Calculated properties

hexagonal SiO2 in P6222; DFT-PBEsol; energy relative to the P41212 structure: 6.94 meV/atom